amorphous (SiO2)0.667(K2O)0.2(P2O5)0.133; r2SCAN with HSE06's shift (remark: a learned potential made the glass); calculated Tauc gap 6.72 eV; refractive index at 633 nm 1.481
amorphous (ZnO)0.722(GeO2)0.247(In2O3)0.031; r2SCAN with HSE06's shift (remark: a learned potential made the glass); refractive index at 633 nm 1.958